First-principles data

Crystal; Case; Theory; Remark; Result
clean Si(111)-(2×2) adatom–rest-atom surface; "surface Si atom (bonded to 3 Si, and to Cl of the adsorbate; 1.3 Å below the adsorbate-free surface's top heavy atom) beside reacted AlMe2Cl (split into CH3AlCl (on Si) and CH3 (on Si)), at a coverage of 0.65/nm²"; r²SCAN ΔSCF on r²SCAN+rVV10 geometries; "its lab check passed, but had no case like this; the real surface's full reconstruction is left out; other products may be lower"; "Si 2p3/2 core-level binding energy (CLBE, from the surface's pre-adsorption vacuum level, aligned to one measured peak) 105.13 eV; EB(Si 2p3/2) − EB(substrate Si 2p3/2) 1.05 eV; initial-state contribution to the substrate-referenced silicon 2p3/2 binding-energy shift 0.93 eV; relaxation contribution to the Si 2p3/2 chemical shift with respect to the substrate peak 0.12 eV"
clean β-Si3N4(0001) surface; "surface Si atom (bonded to 3 N, and to Cl of the adsorbate; 0.3 Å below the adsorbate-free surface's top heavy atom) beside intact adsorbed Cl2, at a coverage of 0.67/nm²"; PBEsol ΔSCF on r²SCAN+rVV10 geometries; "its lab check passed, but had no case like this; the surface is metastable, as it has a lower form; at best metastable, as a reacted form is lower"; "Si 2p3/2 core-level binding energy (CLBE, from the surface's pre-adsorption vacuum level, aligned to one measured peak) 106.99 eV; EB(Si 2p3/2) − EB(substrate Si 2p3/2) 0.27 eV"
clean 4H-SiC (11-20); "surface Si atom (bonded to 3 C, and to O of the adsorbate; level with the adsorbate-free surface's top heavy atom) beside reacted EtOH (split into C2H5O (on Si) and H (on C)), at a coverage of 0.93/nm²"; HSE06 ΔSCF on r²SCAN+rVV10 geometries; other products may be lower; "Si 2p3/2 core-level binding energy (CLBE, from the surface's pre-adsorption vacuum level, aligned to one measured peak) 105.35 eV; EB(Si 2p3/2) − EB(substrate Si 2p3/2) -0.21 eV"
bare Si0.5Ge0.5(100), with buckled dimers (p(2×2)); "surface Si atom (bonded to H, 2 Si and Ge; 0.7 Å below the adsorbate-free surface's top heavy atom) beside intact adsorbed SiHMe3, coverage 0.82 per nm²"; HSE06 ΔSCF on r²SCAN+rVV10 geometries; "its lab check passed, but had no case like this; one random arrangement of the alloy"; "Si 2p3/2 core-level binding energy (CLBE, from the surface's pre-adsorption vacuum level, aligned to one measured peak) 104.82 eV; EB(Si 2p3/2) − EB(substrate Si 2p3/2) 0.60 eV"
(101) face of alpha-cristobalite SiO2 with 2.4 O-bound trimethylsilyl groups and 2.4 OH groups per square nanometre; "surface Si atom (bonded to O and 2 C, and to C of the adsorbate; 1.3 Å below the adsorbate-free surface's top heavy atom) beside reacted C2H2 (turned into C3H5 (with CH3 from the slab, on Si)), at a coverage of 0.61/nm²"; r²SCAN ΔSCF on r²SCAN+rVV10 geometries; "its lab check passed, but had no case like this; one of several forms of this termination; other products may be lower"; "Si 2p3/2 core-level binding energy (CLBE, from the surface's pre-adsorption vacuum level, aligned to one measured peak) 105.60 eV; EB(Si 2p3/2) − EB(substrate Si 2p3/2) -2.24 eV; initial-state contribution to the substrate-referenced silicon 2p3/2 binding-energy shift -1.85 eV; relaxation contribution to the Si 2p3/2 chemical shift with respect to the substrate peak -0.39 eV"
amorphous Al2O3 with 7.2 OH per nm²; "Si atom (in Cl5Si2; bonded to 2 Cl and Si, and to O of the surface) of the adsorbed product of the step O-H* + Si2Cl6 → O-Si(SiCl3)Cl2* + HCl (SiCl3 = trichlorosilyl), coverage 0.90 per nm²"; r²SCAN ΔSCF on r²SCAN+rVV10 geometries; "its lab check passed, but had no case like this; one small patch, and a learned potential made the glass; the surface is metastable, as it has a lower form; the product may have lower forms"; Si 2p3/2 core-level binding energy (CLBE, from the surface's pre-adsorption vacuum level, aligned to one measured peak) 107.35 eV